| compound | system | functional | remark | result |
|---|---|---|---|---|
| Ru(0001) with 4.0 F/nm² on the terrace | etch step *RuF4 + *F → RuF5(g) (the Ru is an adatom, and takes F from the terrace), surface area of 1.01 nm² per cell | RPBE//r2SCAN+rVV10 | not checked against measurements; the initial surface has a lower form | surface reaction energy before product desorption 0.16 eV; ΔE_r to the lowest-energy adsorbed product found 0.06 eV |
| a-SiO₂ slab with 4.1 surface OH per nm² | reaction [C4H10O3P]* + Mo(CO)6 → [C4H10O3P]Mo(CO)5* + CO at a full inhibitor layer of butylphosphonic acid (bound by BuPO3H2 + OH* → PC4H10O3* + H2O; 3.4 per nm²), less one molecule per cell,, A = 1.45 nm² per cell | HSE06-D3(BJ)//r2SCAN+rVV10 | not checked against measurements; one patch of a glass that a learned potential made; the separated products may be too high; the slab has a lower form | ΔE_r for non-interacting reactants going to non-interacting products 0.04 eV |
| surface reaction Ti(NH₃)Cl₃_ads → Ti(NH₃)Cl₂_ads + Cl_ads on TiN(100), N/Ti termination | - | RPBE//rev-vdW-DF2 | this method puts whole depositions too far uphill | energy of reaction with all species adsorbed separately 0.41 eV |
| amorphous Si₃N₄ with 4.3 NH₂ and 4.3 NH per 100 Å² of surface | reaction [C6H4N3]* + MoO2Cl2 → Cl* + [C6H4N3]MoO2Cl at a full inhibitor layer of benzotriazole (bound by benzotriazole + NH2* → C6H4N3* + NH3; 3.4 per nm²), A = 1.16 nm² per cell | r2SCAN+rVV10 | not checked against measurements; its edge-sharing tetrahedra may be unusually reactive; one patch of a glass that a learned potential made; the slab has a lower form | ΔE, separated reactants → adsorbed products 0.32 eV; ΔE_r for non-interacting reactants going to non-interacting products 0.84 eV |
| surface step MoI₂* + H* ⟶ MoI* + HI* on Mo₃Si(110) terminated by Si | - | rev-vdW-DF2 | this method puts whole depositions too far uphill | energy of reaction with all species adsorbed separately 1.46 eV |
| bare tetragonal W2N(001), of the β-Mo2N type | etch step Cl2(g) → Cl (on 1 W) + Cl (on 2 W) (Cl2 breaking its Cl-Cl bond), surface area of 1.46 nm² per cell | RPBE//r2SCAN+rVV10 | not checked against measurements; its electronic state is in doubt; the surface is metastable, as it has a lower form | reaction energy referenced to the separated reactants -4.89 eV |
| C₂H₄* dissociation to CH₂CH* + H* on CH/Ir(111) with 7.8 CH species/nm² | in-plane cell area 1.03 nm² | optB88-vdW//rev-vdW-DF2 | not checked against measurements | energy of reaction with all species adsorbed separately 0.08 eV |
| BN* → B* + N* on Mo(321) | - | RPBE//rev-vdW-DF2 | not checked against measurements | energy of reaction with all species adsorbed separately 0.55 eV |
| bare Cu(111) slab | reaction RuCp2 → Ru(C5H5)* + C5H5* (RuCp2 = bis(cyclopentadienyl)ruthenium), A = 0.88 nm² per cell | r2SCAN+rVV10 | not checked against measurements | ΔE, separated reactants → adsorbed products -0.65 eV |
| elementary step SiHN(CH₃)₂* → SiN(CH₃)₂* + H* on Si-terminated MoSi₂(101̄1) (hexagonal phase) | - | optB88-vdW//rev-vdW-DF2 | not checked against measurements | energy of reaction with all species adsorbed separately -0.25 eV |
| WBr5(a) + AlH3(a) → AlH3Br(a) + WBr4(a) on a W(110) surface | - | optB88-vdW//rev-vdW-DF2 | this method puts whole depositions too far uphill | energy of reaction with all species adsorbed separately -0.91 eV |
| the reaction SiHOC(CH3)(CHC(CH3)(O))* → acac* + SiH* on Rh(111) | acac: acetylacetonate | r2SCAN+rVV10//rev-vdW-DF2 | not checked against measurements; the slab's lower magnetic state isn't used | energy of reaction with all species adsorbed separately 0.32 eV |
| a-HfO₂ | reaction Hf-O + NH3 → Hf-NH2 + H-O of one molecule with one Hf-O bond, for a single typical 2.2 Å bond, target Hf 6-fold coordinated by O, leaving O 4-fold by Hf at 99°, 102° and 105° to the bond | rev-vdW-DF2 on r2SCAN+rVV10 geometries | the same calculation in r2SCAN+rVV10 missed its lab check on reaction energies; a learned potential made the glass; other bonds change too; the search is unsure in glasses with a metal; the attacked bond doesn't fully break | energy of the product minus that of the free molecule plus the empty glass 1.96 eV |
| dissociation of adsorbed MoO(NH₃)(OH) into adsorbed MoO₂(NH₃) and H on Mo/N-terminated β-Mo₂N(001) | - | optB88-vdW//rev-vdW-DF2 | this method puts whole depositions too far uphill | energy of reaction with all species adsorbed separately -0.57 eV |
| Si(100)-(2×1), with one Cl on each dimer atom | etch step (*Ge)SiCl3 + *Ge-Cl → *Ge-*Ge + SiCl4(g) (SiCl4 leaving, with a neighbour's Cl; once the site has reacted with 2 Cl2; Ge in place of three of the site's Si neighbours), 1.18 nm² cell | RPBE//r2SCAN+rVV10 | not checked against measurements; includes the strain of a crowded layer | ΔE_r to the separated products at the best site found -3.83 eV |
| reaction AlH(acac)* → Al(acac)* + H* on Al/Co-terminated CoAl(110) | acac: acetylacetonate | r2SCAN+rVV10//rev-vdW-DF2 | this method puts whole depositions too far uphill; the slab's lower magnetic state isn't used | energy of reaction with all species adsorbed separately -0.04 eV |